Compound; System; Theory; Remark; ΔEel for the reaction [eV]; Thermodynamic driving force as ΔG of reaction at 200 °C, each gas at 1 bar [eV]; Thermodynamic driving force as ΔG of reaction at 300 °C, each gas at 1 bar [eV]; Thermodynamic driving force as ΔG of reaction at 400 °C, each gas at 1 bar [eV]
the reaction Cu(acac)2(g) + 4 [AlH(CH3)2]2(g) → CuAl2(s) + 2 Al(acac)(CH3)2(g) + 4 Al(CH3)3(g) + 4 H2(g); acac: acetylacetonate; RPBE//rev-vdW-DF2; this method missed its lab check, putting depositions too far uphill; -2.96; -6.43; -7.09; -7.76
reaction 1/3 AlH3(N(CH3)3)(g) + 1/3 [CuI]3(g) → Cu(s) + 1/3 AlI3(g) + 1/3 N(CH3)3(g) + 1/2 H2(g); -; RPBE//rev-vdW-DF2; this method missed its lab check, putting depositions too far uphill; -0.60; -0.85; -0.90; -0.94